First-principles data

formula & space group & functional & ferromagnetic stabilization energy relative to the lowest competing magnetic order [meV per magnetic atom] \\
\hline
TcMnO₃ & R3̄, no. 148 & r2SCAN+U & -174 \\